Simulation summary

orthorhombic RbCsS₂ [Imm2] / SevenNet-0 (machine-learned potential) / shear modulus (VRH average) 5.08 GPa / VRH Young's modulus 13.54 GPa / isotropic Poisson ratio (VRH) 0.334 / longitudinal wave velocity of the polycrystalline aggregate 2.698 km/s / isotropic aggregate VS 1.347 km/s / Debye temperature ΘD from the average sound velocity 129.5 K
monoclinic Sb₂SSeTe [P2₁/m] / rVV10 / shear modulus (VRH average) 14.66 GPa / VRH Young's modulus 37.50 GPa / isotropic Poisson ratio (VRH) 0.279
monoclinic TiWZr₂Si₄ [Pm] / MACE-MPA-0 (machine-learned potential) / shear modulus (VRH average) 90.28 GPa / VRH Young's modulus 226.8 GPa / isotropic Poisson ratio (VRH) 0.256 / longitudinal wave velocity of the polycrystalline aggregate 6.340 km/s / isotropic aggregate VS 3.631 km/s / Debye temperature ΘD from the average sound velocity 477.0 K
BaSrOsH6 [F-43m] / PET-OMat-S+D3(BJ) (machine-learned potential) / shear modulus (VRH average) 21.72 GPa / VRH Young's modulus 56.41 GPa / highest Γ-point phonon frequency of the simulation cell 1871 1/cm / formation energy referenced to the Fm3̄m phases of Ba₂OsH₆ and Sr₂OsH₆ 15.05 meV atom⁻¹ / isotropic Poisson ratio (VRH) 0.299 / longitudinal wave velocity of the polycrystalline aggregate 3.582 km/s
ScHfZr2 [Cmmm] / PET-MAD-S 1.6 (machine-learned potential) / shear modulus (VRH average) 21.85 GPa / VRH Young's modulus 59.14 GPa / isotropic Poisson ratio (VRH) 0.353 / longitudinal wave velocity of the polycrystalline aggregate 3.662 km/s / isotropic aggregate VS 1.744 km/s / Debye temperature ΘD from the average sound velocity 204.0 K
monoclinic InSbSTe₂ [C2/m] / PET-MAD-S 1.6+D3(BJ) (machine-learned potential) / shear modulus (VRH average) 15.33 GPa / VRH Young's modulus 39.38 GPa / highest Γ-point phonon frequency of the simulation cell 240.2 1/cm / isotropic Poisson ratio (VRH) 0.284
cubic Rb₂ZnMgF₆ [Fm3̄m] / DFT-PBEsol / shear modulus (VRH average) 40.53 GPa / VRH Young's modulus 103.0 GPa / second-order elastic constant C11 123.3 GPa / second-order elastic constant C12 50.62 GPa / second-order elastic constant C44 43.59 GPa
tetragonal Sc₂MgCAs [P4/mmm] / SevenNet-0 (machine-learned potential) / shear modulus (VRH average) 27.02 GPa / VRH Young's modulus 74.06 GPa / second-order elastic constant C11 169.2 GPa / second-order elastic constant C12 52.07 GPa / second-order elastic constant C13 67.87 GPa / second-order elastic constant C33 144.8 GPa
monoclinic Cd₆S₅Te [Cm] / Stillinger-Weber (force field) / shear modulus (VRH average) 36.10 GPa / VRH Young's modulus 89.70 GPa / isotropic Poisson ratio (VRH) 0.242 / longitudinal wave velocity of the polycrystalline aggregate 4.571 km/s / isotropic aggregate VS 2.666 km/s / Debye temperature ΘD from the average sound velocity 296.4 K
trigonal V₃TiC₂P₂ [P3m1] / MACE-MPA-0 (machine-learned potential) / shear modulus (VRH average) 136.9 GPa / VRH Young's modulus 342.0 GPa / second-order elastic constant C11 383.7 GPa / second-order elastic constant C12 123.8 GPa / second-order elastic constant C13 169.8 GPa / second-order elastic constant C33 345.7 GPa
tetragonal TiNaRb₂OF₅ [I4mm] / SevenNet-l3i5+D3(BJ) (machine-learned potential) / shear modulus (VRH average) 23.98 GPa / VRH Young's modulus 60.73 GPa / second-order elastic constant C11 75.71 GPa / second-order elastic constant C12 27.98 GPa / second-order elastic constant C13 28.55 GPa / second-order elastic constant C33 68.94 GPa
orthorhombic Bi₆Ca₄O₁₃ [Amm2] / MACE-MPA-0+D3(BJ) (machine-learned potential) / shear modulus (VRH average) 29.95 GPa / VRH Young's modulus 77.57 GPa / isotropic Poisson ratio (VRH) 0.295 / longitudinal wave velocity of the polycrystalline aggregate 3.763 km/s / isotropic aggregate VS 2.030 km/s / Debye temperature ΘD from the average sound velocity 267.1 K
tetragonal InCu₂CaS₄ [I4̄2m] / PET-MAD-S 1.6 (machine-learned potential) / shear modulus (VRH average) 16.27 GPa / VRH Young's modulus 44.65 GPa / second-order elastic constant C11 136.4 GPa / second-order elastic constant C12 59.36 GPa / second-order elastic constant C13 50.44 GPa / second-order elastic constant C33 46.08 GPa
VIr3 [Pm-3m] / PET-OMAD-S (machine-learned potential) / shear modulus (VRH average) 213.1 GPa / VRH Young's modulus 524.2 GPa / second-order elastic constant C11 528.6 GPa / second-order elastic constant C12 220.6 GPa / second-order elastic constant C44 264.9 GPa / isotropic Poisson ratio (VRH) 0.230
hexagonal InZnZr [P6₃/mmc] / PET-OMAD-S (machine-learned potential) (remark: doubtful: the cell is unstable against strain in DFT) / shear modulus (VRH average) 13.14 GPa / VRH Young's modulus 37.65 GPa / second-order elastic constant C11 120.9 GPa / second-order elastic constant C12 119.5 GPa / second-order elastic constant C13 42.30 GPa / second-order elastic constant C33 188.2 GPa
CaLa2PtO [P4/mmm] / SevenNet-l3i5 (machine-learned potential) / shear modulus (VRH average) 18.26 GPa / VRH Young's modulus 49.97 GPa / second-order elastic constant C11 98.18 GPa / second-order elastic constant C12 44.81 GPa / second-order elastic constant C13 46.01 GPa / second-order elastic constant C33 100.3 GPa